RPBE//rev-vdW-DF2 run on Si3H8(ads) → SiH3SiH2SiH2(ads) + H(ads) on NiSi2(111) (Si termination, Cl precoverage 8.7 nm⁻²), simulation cell of 1.15 nm² in the surface plane (remark: the surface itself rearranges; the layer rearranges into a higher form than its reference, and a lower one may exist) finished: E_TS − E(separately adsorbed products) = 0.80 eV, TS energy vs. gas-phase reactant = 2.73 eV, TS energy shift, covered minus clean surface, gas-referenced = 1.56 eV
optB88-vdW//rev-vdW-DF2 run on elementary step SiH3Cl* → SiH3* + Cl* on the Co/Si-terminated CoSi(100) surface precovered by 3.2 Me-amd nm⁻², 1.56 nm² cell, Me-amd: N,N'-dimethylacetamidinate (remark: the same calculation in rev-vdW-DF2 missed its lab check on clean surfaces' barriers; the layer rearranges into a lower form than its reference; the layer has a lower arrangement that the search missed) finished: E_TS − E(separately adsorbed products) = 1.50 eV